At the DFT-r2SCAN level, vacancy-assisted diffusion of substitutional O on F sites in α-CaF2 (path: the lowest for long-range travel, charge 0) (remark: not checked against measurements) shows a lowest eigenvalue of the saddle-point elastic dipole tensor relative to the orientation-averaged ground state (positive for lattice expansion) of -4.6 eV, an intermediate principal value of the saddle-point elastic dipole tensor relative to the orientation-averaged ground state (positive = expansive) of 0.9 eV and a max. principal value of the migration dipole tensor, transition state minus orientational average of the ground state (> 0 for expansion) of 4.7 eV. At the DFT-PBEsol level, Ga migration by the interstitial mechanism in cubic Y2O3 in Ia-3 (path: the lowest for long-range travel, charge +1) (remark: a rival form or path lies close; not checked against measurements) shows a lowest eigenvalue of the saddle-point elastic dipole tensor relative to the orientation-averaged ground state (positive for lattice expansion) of 2.5 eV, an intermediate principal value of the saddle-point elastic dipole tensor relative to the orientation-averaged ground state (positive = expansive) of 4.1 eV and a max. principal value of the migration dipole tensor, transition state minus orientational average of the ground state (> 0 for expansion) of 7.9 eV.